amorphous Si₃N₄ bearing 4.3 NH₂ groups and 4.3 NH groups per square nanometer, Si atom (in a molecule with no bond to the surface; bonded to N and 3 C) of intact adsorbed SiMe3(NMe2), coverage 0.86 × 10¹⁴ cm⁻²
functional: r²SCAN+rVV10
remark: one small patch, and a learned potential made the glass; the surface is metastable, as it has a lower form
r(Si-N): 1.75 Å
shortest Si-C bond distance: 1.86 Å
longest Si–C bond: 1.87 Å
Δz above the uppermost heavy atom of the adsorbate-free surface: 2.2 Å